DFT results

r²SCAN+rVV10 run on a free-standing (11-20) film of 10 cation layers cut from wurtzite (P63mc) AlN, with 4 H2O taken up on each face per 27 Å² cell (remark: not checked against measurements) finished: energy relative to the bulk wurtzite (P63mc) phase and free H2O at 0 K = -455.5 meV per cation